Formula, Symmetry, Case, Method, Remark, Result, experiment
Cd₂Li₄SiGeO₈, "C2, no. 5", -, PBE, -, density ρ 4.005 g/cm³; average nearest-neighbor distance 1.841 Å; lattice parameter along the a axis 8.142 Å; unit-cell parameter b 7.578 Å; lattice parameter c 6.469 Å; β (conventional cell) 90.17 degrees, -
Cd₄SrBaP₄, "C2/m, no. 12", "neutral Baᵢ, 30-atom supercell", r2SCAN, -, maximum atomic displacement in the host lattice 3.625 Å, -
rock-salt TiN, Fm-3m, "(110) surface, 4.5 Å film", PBE, -, WF 3.22 eV, TiN (Fm-3m): work function = 3.74 eV (approximate value)
AlBP₂, "P4̄m2, no. 115", -, PET-OMat-S (machine-learned potential), doubtful: the cell and its end members may not have kept one structure, mixing energy relative to BP and AlP in the F4̄3m structure 258.7 meV/atom, -